DFT results

Formula; Symmetry; Functional; Remark; Result
rock-salt germanium(II) telluride; -; HSE06; doubtful: the step to a band edge, which was taken from another method's bands, may not hold here; calculated Eg (direct) 0.341 eV
rhombohedral Bi2RuFeO6; R3; PBE; -; E_f -1.07 eV atom⁻¹